Calculated properties

| crystal | space group | system | method | remark | log₁₀ K$_{eq}$ for the pairing reaction X + Y ⇌ XY at 100 °C (dilute limit, concentrations normalized per host atom) | log₁₀ K$_{eq}$ for the pairing reaction X + Y ⇌ XY at 400 °C (dilute limit, concentrations normalized per host atom) |
|---|---|---|---|---|---|---|
| Cu | Fm-3m | Co-N pair (Co on Cu's site and interstitial N), 108-site supercell | DFT-r2SCAN | not checked against measurements; the functionals find different magnetic states; a lower filling of the d orbitals may be missing; only an order of magnitude, with no vibrational entropy | 6.2 | 3.8 |